Formula, Symmetry, Case, Functional, Remark, Result
orthorhombic Fe1 Ir4 Ru1(110) surface, "Pmmm, no. 47", 4.4 Å film, r²SCAN, doubtful: it includes the strain energy of another functional's geometry, surface energy σ 2.30 J/m2
orthorhombic O6 Ti2 V1(100) surface, "Pnnm, no. 58", 7.0 Å film, HSE06, -, mean nearest-neighbor separation 1.832 Å; slab thickness between the outermost nuclei 6.684 Å; closest atom–atom distance 1.802 Å
Be3Zn3SeTe5, P3m1, "Sb substituting for Te (site 5 of 5), 1 in 15", PET-OMat-S+D3(BJ) (machine-learned potential), -, substitution energy 1.25 eV
RbNaO, P4/nmm, "(100) surface, 6.1 Å film", PET-MAD-S 1.6 (machine-learned potential), -, surface energy σ 0.49 J/m2
Sr4Li4Cu3AgO8, Pm, -, r²SCAN, -, effective mass of electrons 1.16 m_0
Nb2CrW2, C2/m, -, MACE-MPA-0 (machine-learned potential), -, atomic volume 16.0 A^3/atom
hexagonal As2 Cr3 Fe3 Ge1, "P-62m, no. 189", -, PET-OMat-S (machine-learned potential), -, atomic volume 13.1 A^3/atom
trigonal Au1 Hf3 Sb2 Zr3, "P31m, no. 157", "point defect Pb(Sb), 1 in 6", HSE06, -, DOS near E_F (about ±0.4 eV) 0.467 states/eV per atom